amorphous In-Zn mixed oxide with a molar In-to-Zn ratio of 5:1, O atom (bonded to 2 In and 1 Zn; 2.63 Å from the defect) at an O vacancy holding one H (charge +1; as H on metal; the missing O was bonded to 3 In; nearest metals In at 2.0 Å, In at 2.0 Å, In at 2.2 Å, Zn at 3.3 Å and In at 3.6 Å) by LAK on r2SCAN geometries (remark: such values missed their lab check; a learned potential made the glass) => NQCC C_Q for ¹⁷O 4.17 MHz
amorphous In-Ga oxide (In:Ga = 1:1), O atom (bonded to 3 In and 1 Ga at 1.86 to 2.35 Å), defect-free, quenched sample 8 by r2SCAN with semicore states (remark: such values missed their lab check; a learned potential made the glass; the sign means little, as η is near 1) => NQCC C_Q for ¹⁷O 2.03 MHz
amorphous In-Ga oxide (In:Ga = 2:1), O atom (bonded to 2 In and 1 Ga at 1.85 to 2.12 Å), defect-free, quenched sample 8 by LAK on r2SCAN geometries (remark: such values missed their lab check; a learned potential made the glass) => NQCC C_Q for ¹⁷O 5.47 MHz
amorphous In-Ga mixed oxide with a molar In-to-Ga ratio of 1:2, O atom (bonded to 3 Ga; 2.52 Å from the defect) at interstitial H (charge -1; as a hydroxyl; nearest metals Ga at 2.4 Å, Ga at 2.5 Å, Ga at 2.7 Å, Ga at 2.8 Å and In at 3.2 Å) by HSE06 on r2SCAN geometries (remark: such values missed their lab check; a learned potential made the glass; it may ionize in a larger cell; metals trap two of the electrons, and in HSE06 such forms are almost never as stable as charge +1; the sign means little, as η is near 1) => NQCC C_Q for ¹⁷O -4.60 MHz
amorphous In-Zn mixed oxide with a molar In-to-Zn ratio of 2:1, O atom (bonded to 2 In and 2 Zn; 3.35 Å from the defect) at an O vacancy (charge 0; the missing O was bonded to 4 In; nearest metals In at 2.0 Å, In at 2.0 Å, In at 2.5 Å, In at 2.6 Å and In at 3.3 Å) by DFT (r2SCAN) (remark: such values missed their lab check; a learned potential made the glass; it may ionize in a larger cell; includes a lasting rearrangement of the glass) => NQCC C_Q for ¹⁷O 2.41 MHz, EFG tensor asymmetry 0.55
amorphous In-Ga-Zn-O (In:Ga:Zn = 3:2:1), O atom (bonded to 3 In and 1 Ga at 1.96 to 2.24 Å), defect-free, quenched sample 7 by r2SCAN with semicore states (remark: such values missed their lab check; a learned potential made the glass) => NQCC C_Q for ¹⁷O -1.17 MHz
amorphous In-Ga-Zn-O (In:Ga:Zn = 1:1:2), O atom (bonded to 1 Ga and 3 Zn; 2.92 Å from the defect) at an O vacancy holding one H (charge +1; as H on metal; the missing O was bonded to 2 Ga and 1 Zn; nearest metals Ga at 1.8 Å, Zn at 2.2 Å, Ga at 2.9 Å, Zn at 3.1 Å and Zn at 3.2 Å) by HSE06 on r2SCAN geometries (remark: such values missed their lab check; a learned potential made the glass; includes a lasting rearrangement of the glass; the sign means little, as η is near 1) => NQCC C_Q for ¹⁷O 2.60 MHz
amorphous In-Ga-Zn-O (In:Ga:Zn = 3:1:1), O atom (bonded to 3 In and 1 Zn; 3.78 Å from the defect) at interstitial H (charge -1; as a hydroxyl; nearest metals In at 2.4 Å, In at 2.7 Å, In at 2.7 Å, In at 3.0 Å and Ga at 3.2 Å) by DFT (r2SCAN) (remark: such values missed their lab check; a learned potential made the glass; the structure isn't a minimum in HSE06; it may ionize in a larger cell; metals trap two of the electrons, and in HSE06 such forms are almost never as stable as charge +1) => NQCC C_Q for ¹⁷O -2.76 MHz, EFG tensor asymmetry 0.21
amorphous In-Ga mixed oxide with a molar In-to-Ga ratio of 1:5, O atom (bonded to 3 Ga; 3.69 Å from the defect) at an O vacancy (charge 0; the missing O was bonded to 1 In and 2 Ga; nearest metals Ga at 1.3 Å, Ga at 1.8 Å, In at 2.4 Å, Ga at 3.3 Å and Ga at 3.6 Å) by HSE06 on r2SCAN geometries (remark: such values missed their lab check; a learned potential made the glass) => NQCC C_Q for ¹⁷O 5.44 MHz
amorphous In-Ga-Zn-O (In:Ga:Zn = 5:1:6), O atom (bonded to 4 Zn at 1.88 to 2.01 Å), defect-free, quenched sample 6 by LAK on r2SCAN geometries (remark: such values missed their lab check; a learned potential made the glass) => NQCC C_Q for ¹⁷O 2.49 MHz
amorphous Ga-Zn mixed oxide with a molar Ga-to-Zn ratio of 1:1, O atom (bonded to 2 Ga and 1 Zn; 3.37 Å from the defect) at an O vacancy holding one H (charge +1; as H on metal; the missing O was bonded to 1 Ga and 3 Zn; nearest metals Zn at 1.9 Å, Zn at 1.9 Å, Ga at 2.0 Å, Zn at 2.4 Å and Zn at 3.7 Å) by LAK on r2SCAN geometries (remark: such values missed their lab check; a learned potential made the glass) => NQCC C_Q for ¹⁷O 4.62 MHz
amorphous Ga-Zn mixed oxide with a molar Ga-to-Zn ratio of 2:1, O atom (bonded to 2 Ga and 1 Zn at 1.82 to 2.05 Å) (the higher in coupling of 2 such), defect-free, quenched sample 4 by r2SCAN with semicore states (remark: such values missed their lab check; a learned potential made the glass; the sign means little, as η is near 1) => NQCC C_Q for ¹⁷O 5.02 MHz
amorphous In-Ga mixed oxide with a molar In-to-Ga ratio of 3:1, O atom (bonded to 1 In and 2 Ga; to 2 In and 2 Ga without the defect; 2.60 Å from the defect) at an O vacancy (charge +2; the missing O was bonded to 3 In and 1 Ga; nearest metals In at 2.1 Å, In at 2.2 Å, In at 2.6 Å, Ga at 2.6 Å and In at 3.6 Å) by HSE06 on r2SCAN geometries (remark: such values missed their lab check; a learned potential made the glass) => NQCC C_Q for ¹⁷O 5.23 MHz
amorphous In-Ga-Zn-O (In:Ga:Zn = 4:1:1), O atom (bonded to 2 In and 1 Ga; 4.00 Å from the defect) at an O vacancy holding one H (charge -1; as H on metal; the missing O was bonded to 4 In; nearest metals In at 1.9 Å, In at 1.9 Å, In at 2.2 Å, In at 2.7 Å and In at 3.9 Å) by DFT (r2SCAN) (remark: such values missed their lab check; a learned potential made the glass; it may ionize in a larger cell; metals trap two of the electrons, and in HSE06 such forms are almost never as stable as charge +1) => NQCC C_Q for ¹⁷O 3.18 MHz, EFG tensor asymmetry 0.66
amorphous In-Zn mixed oxide with a molar In-to-Zn ratio of 1:2, O atom (bonded to 1 In and 3 Zn; 2.89 Å from the defect) at an O vacancy (charge +2; the missing O was bonded to 1 In and 3 Zn; nearest metals Zn at 2.3 Å, In at 2.4 Å, Zn at 2.8 Å, Zn at 2.9 Å and Zn at 3.0 Å) by DFT (r2SCAN) (remark: such values missed their lab check; a learned potential made the glass) => NQCC C_Q for ¹⁷O 0.84 MHz, EFG tensor asymmetry 0.63
amorphous Ga-Zn oxide (Ga:Zn = 1:2), O atom (bonded to 4 Zn; 3.78 Å from the defect) at interstitial H (charge +1; as a hydroxyl; nearest metals Zn at 2.2 Å, Ga at 2.5 Å, Zn at 2.5 Å, Zn at 2.9 Å and Ga at 3.0 Å) by DFT (r2SCAN) (remark: such values missed their lab check; a learned potential made the glass) => NQCC C_Q for ¹⁷O 2.65 MHz, EFG tensor asymmetry 0.67
amorphous InGaZnO4 of low density (4.75 g/cm³), O atom (bonded to 3 Ga; 3.12 Å from the defect) at an O vacancy (charge +2; the missing O was bonded to 2 Ga and 2 Zn; nearest metals Ga at 1.7 Å, Zn at 2.1 Å, Ga at 2.5 Å, Zn at 2.7 Å and Ga at 3.1 Å) by LAK on r2SCAN geometries (remark: such values missed their lab check; a learned potential made the glass; includes a lasting rearrangement of the glass) => NQCC C_Q for ¹⁷O 4.34 MHz
amorphous Ga-Zn mixed oxide with a molar Ga-to-Zn ratio of 5:1, O atom (bonded to 3 Ga; 3.41 Å from the defect) at an O vacancy (charge 0; the missing O was bonded to 2 Ga and 1 Zn; nearest metals Ga at 1.6 Å, Ga at 1.6 Å, Zn at 2.3 Å, Ga at 2.9 Å and Ga at 3.2 Å) by DFT (r2SCAN) (remark: such values missed their lab check; a learned potential made the glass) => NQCC C_Q for ¹⁷O 4.42 MHz, EFG tensor asymmetry 0.77
amorphous Ga-Zn oxide (Ga:Zn = 1:5), O atom (bonded to 1 Ga and 2 Zn; 3.67 Å from the defect) at interstitial H (charge -1; as H on metal; nearest metals Zn at 1.7 Å, Ga at 1.8 Å, Zn at 2.2 Å, Zn at 3.0 Å and Zn at 3.1 Å) by LAK on r2SCAN geometries (remark: such values missed their lab check; a learned potential made the glass; usually not the lowest form at this charge) => NQCC C_Q for ¹⁷O 2.81 MHz
amorphous In-Zn mixed oxide with a molar In-to-Zn ratio of 1:3, O atom (bonded to 4 Zn at 1.96 to 2.01 Å), defect-free, quenched sample 7 by LAK on r2SCAN geometries (remark: such values missed their lab check; a learned potential made the glass) => NQCC C_Q for ¹⁷O -1.45 MHz
amorphous In-Ga-Zn-O (In:Ga:Zn = 2:3:1), O atom (bonded to 1 In, 2 Ga and 1 Zn; 3.61 Å from the defect) at interstitial H (charge -1; as a hydroxyl; nearest metals In at 2.3 Å, Ga at 2.5 Å, Ga at 2.6 Å, Ga at 2.7 Å and Zn at 3.0 Å) by HSE06 on r2SCAN geometries (remark: such values missed their lab check; a learned potential made the glass; metals trap two of the electrons, and in HSE06 such forms are almost never as stable as charge +1; includes a lasting rearrangement of the glass) => NQCC C_Q for ¹⁷O -2.64 MHz
amorphous In-Zn mixed oxide with a molar In-to-Zn ratio of 1:5, O atom (bonded to 2 In and 2 Zn; 3.30 Å from the defect) at an O vacancy holding two H (charge 0; as two H on metals; the missing O was bonded to 4 Zn; nearest metals Zn at 1.9 Å, Zn at 1.9 Å, Zn at 2.3 Å, Zn at 2.4 Å and Zn at 3.1 Å) by HSE06 on r2SCAN geometries (remark: such values missed their lab check; a learned potential made the glass) => NQCC C_Q for ¹⁷O -2.47 MHz
amorphous In-Ga-Zn-O (In:Ga:Zn = 1:2:1), O atom (bonded to 1 In, 1 Ga and 1 Zn; 2.82 Å from the defect) at an O vacancy (charge 0; the missing O was bonded to 1 In, 1 Ga and 1 Zn; nearest metals In at 1.3 Å, Ga at 1.7 Å, Zn at 3.2 Å, In at 3.4 Å and Zn at 3.5 Å) by HSE06 on r2SCAN geometries (remark: such values missed their lab check; a learned potential made the glass; includes a lasting rearrangement of the glass) => NQCC C_Q for ¹⁷O 5.98 MHz
amorphous In-Ga-Zn-O (In:Ga:Zn = 1:4:1), O atom (bonded to 2 In, 1 Ga and 1 Zn; 2.88 Å from the defect) at an O vacancy holding one H (charge -1; as H on metal; the missing O was bonded to 2 Ga and 1 Zn; nearest metals Ga at 1.5 Å, Ga at 1.5 Å, Zn at 2.1 Å, Zn at 3.5 Å and Zn at 3.6 Å) by HSE06 on r2SCAN geometries (remark: such values missed their lab check; a learned potential made the glass; metals trap two of the electrons, and in HSE06 such forms are almost never as stable as charge +1) => NQCC C_Q for ¹⁷O 2.13 MHz
amorphous In-Ga-Zn-O (In:Ga:Zn = 5:1:3), O atom (bonded to 2 In and 1 Ga; 3.44 Å from the defect) at an O vacancy (charge 0; the missing O was bonded to 2 In, 1 Ga and 1 Zn; nearest metals In at 1.7 Å, In at 1.9 Å, Zn at 2.6 Å, Ga at 3.2 Å and Ga at 3.3 Å) by HSE06 on r2SCAN geometries (remark: such values missed their lab check; a learned potential made the glass) => NQCC C_Q for ¹⁷O 5.02 MHz
amorphous In-Ga-Zn-O (In:Ga:Zn = 10:1:1), O atom (bonded to 4 In; 3.13 Å from the defect) at interstitial H (charge -1; as H on metal; nearest metals In at 1.8 Å, In at 2.8 Å, Zn at 2.9 Å, Ga at 3.2 Å and In at 3.2 Å) by DFT (r2SCAN) (remark: such values missed their lab check; a learned potential made the glass; usually not the lowest form at this charge; includes a lasting rearrangement of the glass) => NQCC C_Q for ¹⁷O -1.74 MHz, EFG tensor asymmetry 0.24
amorphous Ga2O3, O atom (bonded to 3 Ga at 1.88 to 1.95 Å), defect-free, quenched sample 8 by LAK on r2SCAN geometries (remark: such values missed their lab check; a learned potential made the glass) => NQCC C_Q for ¹⁷O 4.52 MHz
amorphous In-Ga-Zn-O (In:Ga:Zn = 2:1:2), O atom (bonded to 2 In and 1 Ga; 3.27 Å from the defect) at interstitial H (charge +1; as a hydroxyl; nearest metals Zn at 2.4 Å, In at 2.7 Å, In at 2.7 Å, In at 2.8 Å and Zn at 2.9 Å) by DFT (r2SCAN) (remark: such values missed their lab check; a learned potential made the glass) => NQCC C_Q for ¹⁷O 4.87 MHz, EFG tensor asymmetry 0.40